1. SnSi<sub>4</sub>Ge<sub>4</sub>C (Cm, #8): BLYP (remark: doubtful: it includes the strain energy of another functional's geometry) formation energy referenced to the Cm phases of SnSi<sub>8</sub>C and SnGe<sub>8</sub>C 6.693 meV/atom